r2SCAN0 predicts that monoclinic RbTaP2O8 (No. 12) has a calculated band gap of 6.1 eV.
WC predicts that rhombohedral ordered Mg0.5Hg0.5S0.25Se0.75 (No. 160) (remark: doubtful: the gap is so narrow that the bands may be inverted) has a hole mass (harmonic mean over directions) of 0.125 m_e.
HSE06+D3(BJ) gives trigonal La2GeBr2 (No. 164) a volume of 32 Å³/atom.
DFT-r2SCAN predicts that tetragonal LuOs2Ge2 (No. 139) has a density of states within about 0.2 eV of the Fermi level of 0.585 states/eV per atom, a shear modulus (Hill average) of 65.10 GPa, a Young's modulus (Hill average) of 173.2 GPa, an elastic constant C11 of 250.2 GPa, an elastic constant C12 of 119.0 GPa and an elastic constant C13 of 133.1 GPa.
DFT-r2SCAN gives monoclinic Pb3Te2Br2 (No. 12) a formation energy of -0.8 eV/atom.
r2SCAN+D3(BJ) gives orthorhombic CuC6F5 (No. 63) a volume of 12 Å³/atom.
DFT-HSE06 predicts that orthorhombic BaAu4Se3 (No. 63) has a calculated band gap of 0.0 eV.
DFT (LDA) gives orthorhombic ordered PbCd0.5Zn0.5Se2 (No. 47) (remark: doubtful: it includes the strain energy of another functional's geometry) a formation energy of -0.3 eV/atom.
SevenNet-l3i5+D3(BJ) (machine-learned potential) predicts that monoclinic CaHgAs (No. 12) has a volume of 25 Å³/atom.
DFT (LDA) gives rhombohedral HfTi2Cr2N5 (No. 160) a net magnetic moment of 0.4 μB/atom.
DFT (LDA) gives tetragonal ordered Mg0.2Zn0.8S0.2Te0.8 (No. 119) (+1.5% uniaxial deformation along [110]) a hole mass (harmonic mean over directions) of 0.241 m_e.
DFT-r2SCAN gives monoclinic W2S (No. 12) a volume of 17 Å³/atom.
mBEEF predicts that CdGeCl6 (R-3) (on the lattice of CdSnCl6) has a calculated smallest direct gap of 1.924 eV.
DFT-r2SCAN predicts that tetragonal TiZrBi (No. 129) has a lowest optical phonon at the zone centre (negative if imaginary) of 28.76 cm⁻¹.
PET-OMat-S+D3(BJ) (machine-learned potential) gives rhombohedral ordered Cd0.5Hg0.5Se0.5Te0.5 (No. 160) a formation energy of -0.3 eV/atom.
SCAN predicts that trigonal KNiO6I (No. 149) (+2.4% uniaxial deformation along [0001]) has a calculated smallest direct gap of 1.928 eV.
DFT-r2SCAN predicts that Hf2SC MAX phase (No. 194) has a density of 11.27 g/cm³, a mean distance to the nearest neighbour of 2.377 Å, a lattice constant a of 3.372 Å, a lattice constant c of 12.00 Å and a mean distance from the Hf site to its 3 nearest neighbours of 2.284 Å. When Hf2SC (P63/mmc) is measured, a = 3.36, c = 11.99 Å (MAX phase).
PBEsol+D3 gives tetragonal ordered AlAs0.875Sb0.125 (No. 121) a calculated smallest direct gap of 1.239 eV.
DFT-PBEsol gives trigonal Ta3CoNi2Si3 (No. 156) (remark: doubtful: the average over energy may be far from the value at the Fermi level itself, and can even change the other way) a density of states within about 0.2 eV of the Fermi level of 0.544 states/eV per atom.
DFT (LDA) predicts that CeNiAl2 (Cmcm) has a net magnetic moment of 0.1 μB/atom.
DD-PBE0 gives rhombohedral Na2SrBe2F8 (No. 166) ([11-20], [1-100] shear strain component = +3.6%) a calculated band gap of 13.0 eV.
HSE06+BSE predicts that trigonal In2TiF6 (No. 164) has a binding energy of the lowest direct exciton of 1.029 eV, an energy of the lowest bright exciton of 3.051 eV and a refractive index at 589 nm with excitons of 2.163.
DFT-PBEsol predicts that orthorhombic V4CdO10 (No. 38) (+1.5% uniaxial deformation along [001], cell otherwise fixed) has a net magnetic moment of 0.1 μB/atom.
DFT-r2SCAN predicts that hexagonal Hf6P2As (No. 189) has a formation energy of -0.9 eV/atom.